First-principles data

crystal, space group, case, method, remark, result
Cr2O3, -, "(010)-cut slab, about 8 Å thick, with V for the outermost Cr", GGA-PBEsol, -, net moment 0.9 μB per atom
(11-20)-oriented MgPbSe2 surface, R3m, 8.0 Å film, mBEEF, -, computed band gap 2.1 eV
C3Cu2K2Si, I4mm, -, rVV10, -, hole mass (harmonic mean over directions) 1.064 m_e
Y2CoSi2, C2/m, -, GGA-PBEsol, -, energy of formation -0.8 eV per atom
As2CaGe2, R-3m, "atomically thin sheet, 1 layer", r2SCAN+rVV10, -, energy of formation -0.4 eV per atom
Al2CuGaHf3Rh2, Cm, "substitutional Sn impurity at the Al site, 1 in 6", r2SCAN+SOC, "doubtful: the average over energy may be far from the value at the Fermi level itself, and can even change the other way", density of states within about 0.4 eV of the Fermi level 0.319 states/eV per atom
A-site-ordered perovskite Cu3LaO12Ru4, -, "substitutional S impurity at the O site, 1 in 24", r²SCAN, -, substitution energy 2.4 eV
AlLiMo2O8, P-1, "substitutional vanadium impurity at the Mo site (site 1 of 2), 1 in 8", PBEsol+U, -, net spin moment of the cell 1 μB; largest spin moment on one atom 0.646 μB
GaIn2Mg6, P-62m, "neutral Ga self-interstitial, 27-atom cell, from the pure elements", PET-OMAD-S (machine-learned potential), -, defect formation energy 1.4 eV
SeSn2Te2, R-3m, "atomically thin sheet, 2 layers", HSE, -, work function 4.9 eV
Ba6Sc3AlO12, Amm2, -, HSE, doubtful: it includes the strain energy of another functional's geometry, energy of mixing from Ba3Al2O6 and Ba3Sc2O6 in the I4/mmm structure 0.860 meV/atom
HfS2Te2Zr, P2/m, -, HISS+SOC, -, computed band gap 0.0 eV